First-principles data

When sodium niobate (space group R-3c) is calculated with GGA-PBE, the calculated density is 4.47 g/cm3, the ΔE vs. competing phases is 24 meV/atom and the cohesive energy per atom is 5.98 eV atom⁻¹. Experimentally, NaNbO3 (orthorhombic, Pbcm) has a density of 4.55 g/cm³.